adsorbate-free Co(0001), recoil ejection of Co from the surface, initial kinetic energy 7.9 eV on the highest Co atom (Co-Co bonds to the surface: 9), velocity 25° from the outward normal at a random open azimuth, 0.63 nm² cell, 0 K, one trajectory
functional: r²SCAN molecular dynamics
net upward shift of the cobalt atom 11.99 fs into the trajectory: 0.54 Å
net upward shift of the cobalt atom 23.29 fs into the trajectory: 1.04 Å
net upward shift of the cobalt atom 35.24 fs into the trajectory: 1.53 Å
net upward shift of the cobalt atom 48.07 fs into the trajectory: 2.01 Å
net upward shift of the cobalt atom 64.56 fs into the trajectory: 2.56 Å
net upward shift of the cobalt atom 80.36 fs into the trajectory: 3.00 Å